First-principles data

Within DFT-PBEsol, Au16PtPd3U4 (P-43m, #215) is found to have a formation enthalpy of -0.08 eV/atom.

Within r2SCAN+rVV10, a 2D sheet of Pb2CaO2Cl2 is found to have a conduction band minimum below the vacuum level of 2.82 eV.

Within DFT-PBEsol, the Bi2AgS3F (010) surface (P21/m, #11) (5.9-Å-thick slab) is found to have a surface energy σ of 0.43 J/m^2.

A film with its surfaces parallel to the (110) planes of TiZrMg2 (about 8 Å thick, with lithium in place of the outermost magnesium) was studied in hybrid DFT (HSE06), where its theoretical energy band gap equals 0.00 eV.

Within DFT (r2SCAN), the (100) surface of Pt2Pd3Zn2 (C2/m) (4.4 Å film) is found to have an E_vac − EF of 4.78 eV.

The (100) surface of AgInSn3 (C2/m) (9.2 Å film) was studied in DFT-PBEsol (remark: doubtful), where its density of states within about 0.2 eV of the Fermi energy equals 0.426 states/eV per atom.

Within OFR2, the Ni5V (100) surface (Cmmm, #65) (7.0-Å-thick slab) (remark: doubtful: it includes the strain energy of another functional's geometry) is found to have a surface energy σ of 2.74 J/m^2.

Within hybrid DFT (HSE06), Ta2NbSe3 (R32) is found to have a mean atomic volume of 17.3 Å³/atom.